| formula | case | functional | remark | result |
|---|---|---|---|---|
| clean (110)-oriented In0.5Ga0.5As surface | N atom (in F2N; bonded to 2 F, and to As of the surface) of reacted NF3 (split into F2N (on As) and F (on Ga and In)), 0.69 nm⁻² coverage | r²SCAN ΔSCF on r²SCAN+rVV10 geometries | not checked against measurements; the alloy is an ordered stand-in; other products may be lower | N 1s initial-state shift vs. N bound to 3 F in NF3(g) -3.75 eV |
| SiO2 on GaN(1-100) | N atom (bonded to 1 Si at 1.76 Å and 3 Ga at 1.93 to 2.00 Å; 2.0 Å from the defect's centre; 0.9 Å into the GaN from the interface) at a Ga dangling bond (backed by three N) (charge 0; spin moment 1 μB; 0.7 Å into the GaN from the interface) in a stack | PBEsol ΔSCF on HSE06 geometries | atoms' shifts narrowly missed their lab check; one small model of the interface | initial-state component of the N 1s CLS vs. the same atom in the defect-free cell 0.14 eV; ΔEB^final(N 1s), screening term only, vs. the same atom without the defect -0.17 eV |